Computed values

1. GaN, Au_i center, charge 0, spin 1/2, about C1 symmetry, nucleus: N with 3 Ga at 1.92 to 1.95 Å and 1 Au at 2.04 Å, 2.7 Å from the atom with the most spin: PBEsol on HSE06 geometries isotropic ¹⁴N hyperfine coupling a 29.1 MHz, axial ¹⁴N hyperfine coupling b (A∥ = a + 2b) 5.19 MHz, quadrupole coupling eQVzz/h of ¹⁴N 1.40 MHz, net spin on the atom (in its Voronoi cell) 0.106 electrons
2. AlN, Sc_Al–B_Al pair, charge -1, spin 1/2, about C1 symmetry, nucleus: N with 4 Al at 1.88 to 1.93 Å, 3.54 Å from the atom with the most spin: DD-PBE0 on HSE06 geometries isotropic ¹⁴N hyperfine coupling a 33.9 MHz, axial ¹⁴N hyperfine coupling b (A∥ = a + 2b) 1.55 MHz, quadrupole coupling eQVzz/h of ¹⁴N 0.28 MHz, net spin on the atom (in its Voronoi cell) 0.060 electrons
3. β-Si3N4 in P63/m, Rh_i center, charge -2, spin 1/2, about C3h symmetry, nucleus: N with 3 Si at 1.73 to 1.74 Å, 5.43 Å from the atom with the most spin, mean of 6 alike: PBEsol on HSE06 geometries (remark: this charge is never the stable one) isotropic ¹⁴N hyperfine coupling a 2.31 MHz, axial ¹⁴N hyperfine coupling b (A∥ = a + 2b) 0.08 MHz, quadrupole coupling eQVzz/h of ¹⁴N -2.28 MHz, net spin on the atom (in its Voronoi cell) 0.003 electrons
4. cubic BN in F-43m, Va_B–S_N pair, charge -1, spin 1/2, about C3v symmetry, nucleus: N with 4 B at 1.57 Å, 2.87 Å from the atom with the most spin, mean of 3 alike: DFT-HSE06 isotropic ¹⁴N hyperfine coupling a 4.06 MHz, axial ¹⁴N hyperfine coupling b (A∥ = a + 2b) 1.09 MHz, quadrupole coupling eQVzz/h of ¹⁴N 0.21 MHz, field-gradient asymmetry η 0.67, net spin on the atom (in its Voronoi cell) 0.018 electrons, net s spin on the atom (in its PAW sphere) 0.002 electrons